DFT results

At the r2SCAN meta-GGA level, Fe6Zn [R-3] shows an enthalpy of formation of 0.01 eV per atom. At the HSE06 hybrid DFT level, ordered K0.5Li0.5O [Cmme] shows a computed minimum direct band gap of 5.75 eV.